AlCdZn2Pt4 (Amm2, no. 38) by r2SCAN+SOC -> calculated E_g 0.0 eV
Ti2MoGe6 (C222), (001) surface, 13.4 Å film by DFT-HSE06 -> calculated E_g 0.0 eV